DFT results

| Formula | Symmetry | Functional | Theoretical band gap [eV] |
|---|---|---|---|
| BaNi3 | P63/mmc | r2SCAN meta-GGA | 0.00 |